First-principles data

Mg2Pt4As (P4/mmm) / r2SCAN / ρ_calc: 13.25 g cm⁻³ / decomposition energy (negative if stable): 118 meV per atom / cohesive energy Ec: 4.75 eV per atom / density of states at the Fermi level: 0.23 per eV per atom